Sc4ZrN5 (space group I4/m) was studied in r2SCAN meta-GGA, where its energy of formation equals -2.2 eV/atom.
ordered Cd0.75Zn0.25O (space group Pmn21) was studied in r2SCAN meta-GGA, where its density equals 6.44 g/cm³, its energy above competing phases equals 60 meV/atom and its cohesive energy equals 3.28 eV/atom.
LuPdAl (space group P-62m) was studied in r2SCAN meta-GGA, where its net moment equals 0.0 μB/atom.
The (1 0 0) surface plane of GaCrO3 (space group C2/c) was studied in r2SCAN meta-GGA, where its surface energy equals 1.3 J/m2.
Within r²SCAN+rVV10, rhombohedral diantimony tritelluride (spin-paired calculation) is found to have a density of 6.33 g/cm³ and a cohesive energy of 2.75 eV/atom. As measured, Sb2Te3 (R-3m) has a density of 6.5 g/cm³ (300 K) and a cohesive energy of 2.53 eV per atom (heats of formation).
CaHf(BO3)2 (space group R-3) was studied in DFT-LDA, where its bulk modulus equals 135 GPa.
cassiterite (tin(IV) oxide) was studied in r2SCAN meta-GGA, where its shear modulus equals 99 GPa and its Young's modulus equals 256 GPa. In experiments on it, the shear modulus is 101.7 GPa and the Young's modulus is 263 GPa (298 K).
Within r2SCAN meta-GGA, AlIrO4 (space group Cmmm) is found to have a shear modulus of 130 GPa and a Young's modulus of 333 GPa.
Within r2SCAN meta-GGA, Ac2SnTe (space group I41/amd) is found to have a density of 7.36 g/cm³, an energy above competing phases of -23 meV/atom, a cohesive energy of 4.54 eV/atom and a states at Fermi level of 0.12 per eV per atom.
Within r2SCAN meta-GGA, BaSeF (space group C2/m) is found to have a shear modulus of 22 GPa and a Young's modulus of 56 GPa.
ordered Bi2Te0.5S2.5 (space group C2/m) was studied in HSE06 hybrid DFT, where its calculated band gap equals 1.0 eV.
Be15ZnSi16As32 (space group I-4) was studied in r²SCANh, where its calculated band gap equals 1.8 eV.
Within r²SCAN+rVV10, Sc4SbTe3 (space group I4/mmm) is found to have an elongation of the equilibrium shape of 1, a flatness of the equilibrium shape of 1.089, a mean surface energy of the equilibrium shape of 0.61 J/m², a formation energy of a 5 nm particle of -1.135 eV per atom and a sphericity of the equilibrium shape of 0.83.
Within r²SCAN+U, Ti5RuNb18O36 (space group P1) (remark: the magnetic order is undecided) is found to have a largest atomic moment of 0.57 μB, a magnetisation of 0.03 T and a size of the spin polarisation at Fermi level of 54 %.
Within r2SCAN meta-GGA, the (1 1 -2) surface plane of CaLa2GeO6 (space group P21/c) is found to have a surface energy of 1.0 J/m2.
Sr3La(CN2)2F5 (space group Cm) was studied in r²SCAN+rVV10, where its shear modulus equals 32 GPa and its Young's modulus equals 85 GPa.